{"formula": "cubic diamond (C)", "case": "substitutional Ge atom adjacent to a single vacancy, charge -1, spin 1/2, about C2h symmetry, nucleus: C with 4 C at 1.52 to 1.56 Å, 1.52 Å from the atom with the most spin, mean of 4 alike", "xc": "PBEsol on HSE06 geometries", "remark": "not a gapped ground state in this method", "isotropic ¹³C hyperfine coupling constant [MHz]": -4.24, "¹³C anisotropic hyperfine parameter b (A∥ = a + 2b) [MHz]": 1.37, "spin density integrated over the atom's Voronoi cell [electrons]": 0.007}
{"formula": "3C-SiC", "sg": "F-43m", "case": "Pt on Si's site, 3C polytype, charge -1, spin 3/2, about Td symmetry, nucleus: C with 4 Si at 1.88 to 1.89 Å, 5.66 Å from the atom with the most spin, mean of 4 alike", "xc": "r2SCAN on HSE06 geometries", "remark": "in a test radical the isotropic part was over 25% off the all-electron value", "isotropic ¹³C hyperfine coupling constant [MHz]": 1.64, "¹³C anisotropic hyperfine parameter b (A∥ = a + 2b) [MHz]": 0.06}